Computed values

Task: estimate the r2SCAN result for TiNiPtGa (F-43m).
Answer: wavelength (dip in reflectance) 660 nm and reflectance (dip in reflectance) 43 %

Task: estimate the r2SCAN result for DyNiGa2 (Cmcm).
Answer: wavelength (dip in reflectance) 400 nm and reflectance (dip in reflectance) 43 %

Task: estimate the r2SCAN result for Zr2ZnSb3 (P-4m2).
Answer: wavelength (dip in reflectance) 560 nm and reflectance (dip in reflectance) 40 %

Task: estimate the r2SCAN result for the Ba-Sr-Ca-Rh compound BaSrCa$_{2}$Rh (P4/mmm).
Answer: wavelength (dip in reflectance) 610 nm and reflectance (dip in reflectance) 46 %

Task: estimate the r2SCAN result for Y3RhIr2In3 (P-62m).
Answer: wavelength (dip in reflectance) 570 nm and reflectance (dip in reflectance) 45 %

Q: What does r2SCAN give for Hf$_{3}$AlCN (P$\bar{3}$m1)?
A: The wavelength (dip in reflectance) is 440 nm and the reflectance (dip in reflectance) is 44 %.

Task: estimate the r2SCAN result for the yttrium platinum silicide Y$_{3}$PtSi$_{3}$ (C2/m).
Answer: wavelength (dip in reflectance) 740 nm and reflectance (dip in reflectance) 42 %

Task: estimate the r2SCAN+rVV10 result for the cesium thallium antimonide CsTl$_{4}$Sb$_{2}$ (Cmmm).
Answer: wavelength (dip in reflectance) 470 nm and reflectance (dip in reflectance) 47 %

Q: What does r2SCAN give for the Ba-Ca-Ga compound Ba$_{2}$CaGa$_{2}$ (R$\bar{3}$m)?
A: The wavelength (dip in reflectance) is 630 nm and the reflectance (dip in reflectance) is 44 %.

Task: estimate the r2SCAN result for the V-Cr-Co compound V$_{4}$Cr$_{3}$Co (Pmmm).
Answer: wavelength (dip in reflectance) 720 nm and reflectance (dip in reflectance) 54 %

Q: What does r2SCAN give for the Mg-Bi compound Mg$_{3}$Bi (I4/mmm)?
A: The wavelength (dip in reflectance) is 420 nm and the reflectance (dip in reflectance) is 63 %.

Q: What does r2SCAN give for the strontium calcium gallium germanide SrCaGaGe (Amm2)?
A: The wavelength (dip in reflectance) is 500 nm and the reflectance (dip in reflectance) is 42 %.